Q: What does WC give for VCr2Mn intermetallic (F-43m, #216) (remark: doubtful)?
A: The density of states N(E) averaged over approximately E_F ± 0.2 eV is 0.470 states/eV per atom, the mean Fermi velocity ⟨v_F⟩ is 2.658 10⁵ m/s and the maximum atom-resolved spin moment is 1.706 μ_B.

Q: What does HSE give for the (10-10) surface of WNi2 intermetallic (P6/mmm, #191) (7.0 Å thick layer)?
A: The density of states N(E) averaged over approximately E_F ± 0.2 eV is 0.696 states/eV per atom.